HSE06 ΔSCF on r2SCAN+rVV10 geometries run on α-cristobalite SiO2(101) with 4.9 single silanols per nm², surface O atom (bonded to H, and to Ga of the adsorbate; accepting an H bond from O; 1.2 Å above the adsorbate-free surface's top heavy atom) beside reacted GaMe (split into GaHO (with OH from the slab, with no bond to the surface) and CH3 (on Si)), coverage 0.61 per nm² (remark: its lab check passed, but had no case like this; other products may be lower) finished: O 1s core ionization energy (relative to the vacuum level of the surface with no adsorbate, calibrated using one experimental peak) = 536.87 eV, O 1s core-level shift with respect to the substrate line = -1.08 eV